compound  space group  system  theory  remark  result
aqueous oxidation of the Si-Si bond of Si(OSiH3)(SiH3)2-SiH3 (a cluster model of silicon under its native oxide) by HO2⁻  -  3 further explicit waters, etchant at 1 mol/L, multistep oxidation  B3LYP-D4/C-PCM  this method missed its lab check  Gibbs energy rise at 25 °C (between the two points that set ωB97M-V's barrier) 9.1 kJ/mol
hydroxylated α-cristobalite SiO2(101) (single silanols, 4.9 OH/nm²)  -  band of the Hf-O stretch of OH bonded to Hf (mixed with the bend of OH bonded to Hf; the 2nd highest in wavenumber of 3 such; one mode per cell) at the reacting site after the step O-HfCl(OH)2* + H2O → O-Hf(OH)3* + HCl (earlier: HfCl4 binds at O-H and loses Cl as HCl, then H2O replaces the grafted group's Cl with OH, releasing HCl (twice)), 1.6 nm² cell  r2SCAN+rVV10  the product may have lower forms  mean length of the stretching bonds 1.988 Å; Cartesian force constant between the bond's two atoms (along the bond) 17.1 eV/Å²; share of the named motion in the band 54 %
the gas-phase protolysis SiCl(CH3)3 + CH3C(O)OH → SiCl(CH3)2(OC(CH3)(O)) + CH4  -  -  r2SCAN-D4//ωB97X-D3(BJ)  -  reaction enthalpy at 298 K -101.1 kJ/mol
cubic Y2O3  No. 206  V_O-Ca_Y, charge 0, spin 1/2, on the Y site with 6 O at a mean 2.28 Å, about C1 symmetry, nucleus: Y with 5 O at 2.17 to 2.31 Å, 3.71 Å from the atom with the most spin  PBEsol on HSE06 geometries  the isotropic part lacks core polarization  isotropic ⁸⁹Y hyperfine coupling a -28.9 MHz; axial ⁸⁹Y hyperfine coupling b (A∥ = a + 2b) -4.06 MHz
3C-SiC  No. 216  Pt_Si, 3C polytype, charge -1, spin 3/2, about Td symmetry, nucleus: Pt with 4 C at 2.07 Å, part of the defect and with the most spin  r2SCAN on HSE06 geometries  transition-metal guests' couplings missed their lab check; much of the isotropic part may be the PAW potential's error; the orbital term is left out, and may be large; in a test radical the isotropic part was over 25% off the all-electron value  isotropic ¹⁹⁵Pt hyperfine coupling a -402 MHz
wurtzite GaN  No. 186  Ca_Ga-Al_Ga, charge 0, spin 1/2, about C1 symmetry, nucleus: Ca with 4 N at 2.20 to 2.26 Å, part of the defect, 2.26 Å from the atom with the most spin  DD-PBE0 on HSE06 geometries  the isotropic part lacks core polarization  isotropic ⁴³Ca hyperfine coupling a -5.84 MHz; axial ⁴³Ca hyperfine coupling b (A∥ = a + 2b) -6.91 MHz
gaseous PdOBr  -  name: bromooxopalladium  binary-encounter-Bethe (BEB) theory on G0W0 levels//ωB97X-D3(BJ)  not checked against measurements  peak total electron-impact ionization cross section 11.2 Å²; electron energy at the peak of the ionization cross section 76 eV
amorphous phase of Ti72Al18C10  -  melt-quenched, atoms at rest  PBEsol + Kubo-Greenwood  the same calculation in r2SCAN missed its lab check on glasses; a learned potential made the glass  residual resistivity 181 μΩ cm
monoclinic HfO2(010) between Pt(111) electrodes  -  Hf atom (bonded to 5 O at 1.98 to 2.24 Å and 2 Pt at 3.03 to 3.06 Å; 3.6 Å from the defect's centre; 3.0 Å into the monoclinic HfO2(010) from the electrode's outer plane) at C on O's site (1.3 Å outside the electrode's outer plane) in a stack  PBEsol ΔSCF on r2SCAN geometries  atoms' shifts narrowly missed their lab check; one small model of the interface; atoms move off their sites; the frozen core made Hf's shifts 21% too large in test molecules  core-level Hf 4f binding-energy shift (relative to the same atom without the defect) 0.16 eV; initial-state part of the Hf 4f shift (relative to the same atom without the defect) 0.25 eV; final-state (screening) part of the Hf 4f shift (relative to the same atom without the defect) -0.09 eV
ZB GaAs  -  Ga_As-Be_Ga, charge -1, atom: Be with 3 As at 2.21 Å, part of the defect  r2SCAN ΔSCF  such values missed their lab check, which had only other elements; one k-point can split like atoms by about 0.3 eV; functionals differ on Be's initial-state shifts  initial-state part of the Be 1s shift (relative to Be on Ga's site at charge -1) 0.39 eV; final-state (screening) part of the Be 1s shift (relative to Be on Ga's site at charge -1) 0.10 eV
cubic Sc2O3  Ia-3  Na on Sc's site, on the 8a site with 6 O neighbours at a mean 2.12 Å  DD-RSH-CAM  a charge may not be stable; the host's gap may be too wide  transition level above valence band (0/-1) 2.05 eV; transition level below conduction band (0/-1) 5.22 eV; transition level above valence band (-1/-2) 2.12 eV; transition level below conduction band (-1/-2) 5.16 eV
Si monovacancy near the interface between Si4O5N2 and Si(001)  -  1.0 Å into the Si from interface 1  TASK  one site in one model; one charge is only metastable; a nearby site is lower; a lower state of another sort isn't counted; the same calculation in HSE06 missed its lab check  transition level above valence band of Si (0/-1) 1.15 eV; transition level above valence band of Si (-1/-2) 1.24 eV
CaMgSi2O6 glass  -  reaction Ca-O + NH3 → Ca-NH2 + H-O of one molecule with one Ca-O bond, at one 2.38 Å bond picked for a low transition state, with the attacked Ca bonded to 5 O, and the leaving O to 1 Si and 3 Ca at angles of 112°, 118° and 136° to the bond  PBE0-D3(BJ) on r2SCAN+rVV10 geometries  a learned potential made the glass  calculated gap of the cell at Γ (before the molecule comes) 6.69 eV; calculated gap of the cell at Γ (with the molecule beside it, before it reacts) 6.66 eV; calculated gap of the cell at Γ (at the transition state) 5.39 eV; calculated gap of the cell at Γ (in the product) 5.60 eV
hydroxylated m-HfO2(-111) surface with terminal OH, bridging OH and H2O coverages of 2.3, 2.3 and 2.3 nm⁻²  -  O atom (bonded to H and C; accepting an H bond from O, donating an H bond to O) of intact adsorbed hexafluoroacetylacetone (enol), coverage 0.76 per nm²  PBEsol ΔSCF on r2SCAN+rVV10 geometries  its lab check passed, but had no case like this; at best metastable, as a reacted form is lower; a bond of the surface opens  core-level O 1s binding energy (from the vacuum level of the adsorbate-free surface, calibrated to one measured line) 537.58 eV; core-level O 1s binding-energy shift (relative to the substrate's own line) 2.69 eV
the reactant complex of the gas-phase protolysis V(N(CH3)2)4 + CH3OH → V(N(CH3)2)3(CH3O) + HN(CH3)2  -  doublet  ωB97M-V//ωB97X-D3(BJ)  not checked against measurements  enthalpy at 298 K relative to the separated reactants -24.6 kJ/mol
a-InGaZnO4 at a low density of 5.53 g/cm³  -  O atom (bonded to 2 In and 1 Ga; 3.04 Å from the defect) at an O vacancy with one H 2.2 Å away (charge -1; as H on metal; the missing O was bonded to 2 In and 1 Ga; the metals nearest to the vacant site are In at 1.4 Å, In at 1.9 Å, Ga at 2.9 Å, Zn at 3.0 Å and Ga at 3.1 Å)  r²SCAN  such values missed their lab check; a learned potential made the glass; it may ionize in a larger cell; metals trap two of the electrons, and in HSE06 such forms are almost never as stable as charge +1  quadrupole coupling C_Q of ¹⁷O 5.79 MHz; field-gradient asymmetry η 0.18
layer of SiO2 on top of Si3N4  -  Si atom (bonded to 3 O at 1.65 to 1.68 Å and 1 Si at 2.38 Å; 1.3 Å from the defect's centre; 1.5 Å into the amorphous SiO2 from the interface) at an O vacancy (charge -1; spin moment 1 μB; 0.4 Å into the amorphous SiO2 from the interface) in a stack  HSE06  one small model of the interface; the carrier is trapped on other atoms nearby  intrinsic-atomic-orbital (IAO) charge of Si (ground state) 1.39 e
substitutional Cl on N sites at the (11-21) twin boundary of WC-type TaN  -  substituting on the most open N site, one solute atom per 0.66 nm²  r²SCAN  not checked against measurements  segregation energy from a substitutional site in bulk TaN (negative if bound) -1.21 eV
t-phase HfO2 (space group P42/nmc) with 6.25 cation% Y and 3.12 cation% W  -  stress-free, one quasi-random Hf29Y2WO64 cell  PBEsol  not checked against measurements; the tetragonal cell is distorted, and is tetragonal only on average; the atoms moved further after the cell was relaxed, which leaves some stress  mean optical permittivity 5.21
alpha-Al2O3  R-3c  Ga on Al's site next to Ga on Al's site, charge -1, spin 1/2, about C1 symmetry, nucleus: Ga with 6 O at 1.86 to 2.12 Å, part of the defect, 2.85 Å from the atom with the most spin  HSE06  this charge is never the stable one; the isotropic part lacks core polarization  isotropic ⁶⁹Ga hyperfine coupling a 28.5 MHz; axial ⁶⁹Ga hyperfine coupling b (A∥ = a + 2b) -0.23 MHz
AlN  No. 186  hydrogen on the nitrogen sublattice at a threading mixed dislocation with b = 1/3⟨11-23⟩, Burgers vector 1/3⟨11-23⟩, line along [0001], glide plane (1-100), lowest core structure found, one defect per 10.0 Å of line  HSE06 on r2SCAN geometries  not checked against measurements  transition level above the bulk valence band (-1/-2, in the bulk) 5.24 eV
InAlP2 (P-4m2) with 1.56% C substitution for P (3.4×10²⁰ cm⁻³)  -  ordered alloy, periodic array of neutral dopants, at the undoped r2SCAN lattice, no spin-orbit coupling  r²SCAN  not checked against measurements  band velocity relative to the undoped band's (corrected for the array's band folding, at the Fermi surface) 0.98; spectral weight kept by the unfolded band (at the Fermi surface) 97 %; share of the band on C (at the Fermi surface) 1.7 %; share of the band on the replaced atom before doping (at the Fermi surface) 1.2 %
gaseous W(CO)2(N2)  -  name: dicarbonyl(dinitrogen)tungsten  binary-encounter-Bethe (BEB) theory on G0W0 levels//ωB97X-D3(BJ)  not checked against measurements  total electron-impact ionization cross section at 8 eV 0.233 Å²; total electron-impact ionization cross section at 10 eV 1.48 Å²; total electron-impact ionization cross section at 12 eV 2.61 Å²; total electron-impact ionization cross section at 15 eV 4.14 Å²; total electron-impact ionization cross section at 20 eV 7.51 Å²; total electron-impact ionization cross section at 30 eV 12.2 Å²
amorphous Ga-Zn-O with Ga:Zn = 5:1  -  mean spectrum of 64 random O atoms, defect-free, 1 eV broadening, energy scale calibrated to ZnO's measured peak  r2SCAN with a full core hole  not checked against measurements; a learned potential made the glass  peak cross-section of the O K-edge absorption (the only peak) 1.08 Mb
As vacancy with added Cl near the Al2O3/As-terminated In0.5Ga0.5As(001) interface  -  1.1 Å into the In0.5Ga0.5As from interface 1, the upper As-terminated (001) face of In0.5Ga0.5As against Al2O3  r²SCAN  one site in one model; one charge is only metastable; the glass itself may hold the carrier; includes a wider rearrangement of the stack; its depth differs with its charge; the same calculation in HSE06 missed its lab check  transition level above valence band of In0.5Ga0.5As (+2/0) 0.42 eV; transition level above valence band of In0.5Ga0.5As (+1/0) 0.28 eV
CoSi2  Fm-3m  cleavage through a sheet of C on Si sites in the (111) plane, fluorite-type structure, 2.05 C per nm² or 1 per 4 primitive cells of the plane, neutral cell, cut between atomic planes 1.53 Å apart, with Si outermost on both sides  r²SCAN  r2SCAN probably overstates the clean faces' magnetism  largest atomic magnetic moment (at a rigid opening of 0.45 Å) 0.49 μB; largest atomic magnetic moment (at a rigid opening of 0.65 Å) 0.50 μB; largest atomic magnetic moment (at a rigid opening of 0.9 Å) 0.51 μB; largest atomic magnetic moment (at a rigid opening of 1.4 Å) 0.59 μB; largest atomic magnetic moment (at a rigid opening of 2.2 Å) 0.74 μB; largest atomic magnetic moment (rigidly separated, far apart) 0.80 μB
an extra Ni atom in amorphous HfAl2O5  -  mean over cells' lowest sites  r²SCAN  not checked against measurements; a learned potential made the glass  transition level above valence band (+3/+2) 0.37 eV; transition level above valence band (+2/+1) 2.55 eV; transition level above valence band (+1/0) 3.15 eV; transition level above valence band (0/-1) 3.81 eV
H-passivated Ge(111) surface with one H per top-layer Ge  -  ordered monolayer of the alkyne C20H38 (Ge-H* + R-C≡CH → Ge-CH=CHR*, R = octadecyl), 3.61 molecules per nm², 1 per cell  r2SCAN+rVV10 on rev-vdW-DF2 geometries  not checked against measurements  reaction energy per molecule (from the uncoated surface and the gas, negative if favourable) -3.51 eV
clean wz-ZnO(10-10) surface  -  ordered monolayer of C6H6O (R-OH → RO* + H*, R = phenyl, H* on a surface anion), 2.39 molecules per nm², 2 per cell  optB88-vdW on rev-vdW-DF2 geometries  not checked against measurements  reaction energy per molecule (from the uncoated surface and the gas, negative if favourable) -2.29 eV
amorphous In-Zn-O with In:Zn = 1:2  -  O atom (bonded to 1 In and 3 Zn; 3.22 Å from the defect) at an O vacancy holding one H (charge +1; as H on metal; the missing O was bonded to 3 In and 2 Zn; nearest metals Zn at 1.9 Å, In at 2.1 Å, In at 2.5 Å, In at 2.7 Å and Zn at 2.7 Å)  HSE06 on r2SCAN geometries  such values missed their lab check; a learned potential made the glass; the sign means little, as η is near 1  quadrupole coupling C_Q of ¹⁷O -2.75 MHz
Al2O3/GaN(0001)  -  O atom (bonded to 3 Al at 1.81 to 1.95 Å; 2.6 Å from the defect's centre; 3.1 Å into the amorphous Al2O3 from the interface at the Ga face (0001) of GaN) at an O vacancy (charge 0; 1.1 Å into the amorphous Al2O3 from the interface at the Ga face (0001) of GaN) in a stack  HSE06 ΔSCF  atoms' shifts narrowly missed their lab check; one small model of the interface; the glass has partly ordered  core-level O 1s binding-energy shift (relative to the mean line inside the amorphous Al2O3 without the defect) -0.44 eV
amorphous 2:3:1 indium-gallium-zinc oxide  -  H atom (of a hydroxyl; nearest O at 1.022 and 1.50 Å; its O has Ga at 2.00 Å (which has 5 O), In at 2.14 Å (6 O)) at interstitial H (charge -1; as a hydroxyl; nearest metals In at 2.3 Å, Ga at 2.5 Å, Ga at 2.6 Å, Ga at 2.7 Å and Zn at 3.0 Å)  r²SCAN  such values missed their lab check, which had only other elements; a learned potential made the glass; metals trap two of the electrons, and in HSE06 such forms are almost never as stable as charge +1; includes a lasting rearrangement of the glass  quadrupole coupling C_Q of ²H 0.144 MHz; field-gradient asymmetry η 0.13